Computed values

Task: estimate the rev-vdW-DF2//r2SCAN+rVV10 result for HBr on the (101) surface of α-cristobalite SiO₂ carrying 4.9 F atoms per nm² (coverage 0.61 per nm², intact) (remark: not checked against measurements).
Answer: energy of adsorption, negative when adsorption is favorable -0.19 eV